{"compound": "hydroxylated α-cristobalite SiO2(101) (single silanols, 4.9 OH/nm²)", "system": "band of the bend of OH bonded to Si (mixed with the Si-O stretch of OH bonded to Si; bend of OH bonded to B; the highest in wavenumber of 3 such; 2 modes per cell) at the reacting site before the step B-O-H* + HfCl4 → B-O-HfCl3* + HCl (earlier: BCl3 binds at O-H and loses Cl as HCl, then H2O replaces the grafted group's Cl with OH, releasing HCl (twice)), 1.6 nm² cell", "method": "rev-vdW-DF2", "remark": "not checked against measurements", "infrared intensity (per cell, field normal to the surface) [km/mol]": 42}